Simulation summary

AMSET without the carriers' screening of phonons (r2SCAN's bands fitted to HSE06's, with spin-orbit coupling) gives wurtzite-stannite Cu2ZnGeS4 a mobility of holes at 600 K by AMSET of 19 cm²/(V s), a peak power factor with holes at 600 K by AMSET of 12.4 μW/(cm K²), a Seebeck coefficient with 10¹⁹ holes per cm³ at 600 K by AMSET of 399 μV/K, a peak figure of merit with holes at 600 K for an assumed lattice of 0.40, a mobility of holes at 600 K by AMSET along the second-best axis of 11 cm²/(V s) and a rate at which polar phonons scatter holes in the pure crystal at 600 K of 93.6 per ps. AMSET without the carriers' screening of phonons (r2SCAN's bands fitted to HSE06's, with spin-orbit coupling) gives Sr3Ge2O7 (I4/mmm) a mobility of holes at 600 K by AMSET of 1 cm²/(V s), a peak power factor with holes at 600 K by AMSET of 3.8 μW/(cm K²), a Seebeck coefficient with 10¹⁹ holes per cm³ at 600 K by AMSET of 578 μV/K, a peak figure of merit with holes at 600 K for an assumed lattice of 0.21, a mobility of holes at 600 K by AMSET along the second-best axis of 1 cm²/(V s) and a rate at which polar phonons scatter holes in the pure crystal at 600 K of 544.8 per ps.